First-principles data

Sc₂Ru₃Sn (P3̄m1); DFT-r2SCAN; ρλ product along the least favorable axis 12.3 ×10⁻¹⁶ Ω m²
Ag₃ZnGa₂ (Pmmn); DFT-r2SCAN; ρλ product along the least favorable axis 12.8 ×10⁻¹⁶ Ω m²
La₂RhAuC (P4/mmm); DFT-r2SCAN; ρλ product along the least favorable axis 18.5 ×10⁻¹⁶ Ω m²
ScHf₂N₃ (P3̄m1); DFT-r2SCAN; ρλ product along the least favorable axis 11.8 ×10⁻¹⁶ Ω m²